First-principles data

LuRbS<sub>2</sub> (R-3m, No. 166) by r2SCAN+rVV10 -> isochoric specific heat at 298 K 0.289 J/(g K)